compound	space group	system	functional	remark	result
Cs4TeO5	I4	-	DFT (r2SCAN)	-	r2SCAN high-frequency relative permittivity 3.12
orthorhombic TiVO$_{4}$	C222$_{1}$	-	hybrid DFT (HSE06)	-	formation energy -2.9 eV per atom
NiAs-type MgS	-	-	HSE06+D3	-	magnetization M 0.0 μB/atom
triclinic Ni$_{7}$Ga$_{2}$O$_{10}$(12$\bar{1}$) slab	P$\bar{1}$	-	DFT (r2SCAN)	-	surface energy γ 1.1 J m⁻²
tetragonal Ba$_{12}$Zn$_{12}$ZrSnS$_{28}$(110) slab	I4/m	-	DFT (r2SCAN)	-	surface energy γ 0.6 J m⁻²
trigonal CaMn$_{2}$As$_{2}$	P$\bar{3}$m1	-	DFT (r2SCAN)	-	bulk modulus B 59 GPa
cubic Sn(SeO$_{3}$)$_{2}$	Pa$\bar{3}$	-	r2SCAN+rVV10	-	magnetization M 0.0 μB/atom
Ba8La6H32Se	R-3	-	r2SCAN+rVV10	-	bulk modulus B 43 GPa
tetragonal FeNi$_{5}$Rh$_{2}$	I4/mmm	-	DFT (r2SCAN)	-	ρ 9.83 g/cm3; formation energy ΔE$_{cp}$ relative to the most competing phases 25 meV atom⁻¹; energy of cohesion 4.89 eV per atom; DOS at the Fermi level 0.90 per eV per atom
hexagonal Hf$_{11}$Al$_{3}$B$_{16}$	P$\bar{6}$m2	-	DFT (r2SCAN)	-	ρ 10.34 g/cm3; formation energy ΔE$_{cp}$ relative to the most competing phases 44 meV atom⁻¹; energy of cohesion 6.90 eV per atom; DOS at the Fermi level 0.22 per eV per atom
trigonal Al$_{3}$SbTe$_{3}$(0001) slab	P$\bar{3}$m1	-	r2SCAN+rVV10	-	ionization potential 5.5 eV
orthorhombic NbNiB(111) slab	Cmcm	spin-unpolarized	DFT (r2SCAN)	-	surface energy γ 2.7 J m⁻²
rhombohedral RuPt$_{4}$	R$\bar{3}$m	-	DFT (r2SCAN)	-	formation energy 0.0 eV per atom
monoclinic Zr$_{8}$AgAl$_{2}$Pb$_{4}$N$_{4}$	Pm	-	DFT (PBEsol)	-	ρ 8.26 g/cm3; formation energy ΔE$_{cp}$ relative to the most competing phases 86 meV atom⁻¹; DOS at the Fermi level 0.33 per eV per atom
cubic PaSi$_{4}$N$_{7}$	F$\bar{4}$3m	-	DFT (r2SCAN)	-	formation energy -1.2 eV per atom
cubic TiRu$_{3}$(211) slab	Pm$\bar{3}$m	-	DFT (r2SCAN)	-	work function 4.3 eV
Mg30SiTe32	Cm	(11-1) surface	r2SCAN+rVV10	may be polar	surface energy γ 0.5 J m⁻²
cubic Ge(SO$_{3}$)(SeO$_{3}$)	P2$_{1}$3	(110) face	r2SCAN+rVV10	-	surface energy γ 1.0 J m⁻²
PaAlC2	P3m1	-	DFT (r2SCAN)	-	V/N 15 Å3/atom
Li2Zn3SnS6	P-421m	(203) surface	DFT (r2SCAN)	perhaps lowered by a distortion	surface energy γ 0.6 J m⁻²
monoclinic PbGd$_{8}$O$_{13}$	P2$_{1}$/m	-	DFT (r2SCAN)	the magnetic order is undecided	magnetization M 0.0 μB/atom
orthorhombic OsInGa	Fdd2	-	evGW0	-	calculated energy band gap 0.8 eV
orthorhombic ZnTi$_{6}$N$_{4}$	Cmcm	-	DFT (r2SCAN)	-	V/N 11 Å3/atom
triclinic Hf$_{10}$TaNbSi$_{20}$As$_{4}$(100) slab	P$\bar{1}$	-	the study of adsorption in HSE06 (starting from r2SCAN's structures)	-	adsorption energy E$_{ads}$ of H at the HSE06 level -0.20 eV; ΔE$_{ads}$(OH) at the HSE06 level 0.46 eV; HSE06-calculated ΔE_H* − ΔE_OH* -0.66 eV
monoclinic GaAl$_{5}$O$_{9}$	C2/m	-	DFT (r2SCAN)	-	ρ 4.03 g/cm3; formation energy ΔE$_{cp}$ relative to the most competing phases 25 meV atom⁻¹; energy of cohesion 6.17 eV per atom
tetragonal RbBaZrNbO$_{6}$	P4/nmm	-	DD-RSH-CAM with spin-orbit coupling	-	calculated DD-RSH-CAM minimum direct gap minus fundamental gap 0.00 eV
hexagonal LaNi$_{2}$Pt$_{3}$	P6/mmm	neutral Ni monovacancy ($\mathrm{V_{Ni}}$)	DFT (r2SCAN)	-	vacancy-induced change in total magnetic moment 1.61 Bohr magnetons
monoclinic Ba$_{5}$BiI$_{5}$	C2/m	neutral I monovacancy ($\mathrm{V_{I}}$)	r2SCAN+rVV10	-	vacancy-induced change in total magnetic moment 0.00 Bohr magnetons
hexagonal Ti$_{2}$Ta$_{2}$AlC$_{3}$	P6$_{3}$/mmc	-	DFT (r2SCAN)	-	V/N 12 Å3/atom
orthorhombic Cs$_{3}$PS$_{4}$(010) slab	Pnma	-	DFT (r2SCAN)	-	surface energy γ 0.2 J m⁻²
orthorhombic KLa$_{2}$Ti$_{6}$Bi$_{10}$	Fmmm	-	r2SCAN+rVV10	the magnetic order is undecided	largest atom-resolved magnetic moment 0.07 Bohr magnetons; J$_{s}$ 0.01 T; absolute DOS spin polarization at E$_{F}$ 6 %; energy advantage of parallel spin alignment over the best alternative arrangement 2 meV per magnetic atom
monoclinic LiCd$_{3}$InS$_{5}$	Pm	-	HSE06+D3	-	V/N 23 Å3/atom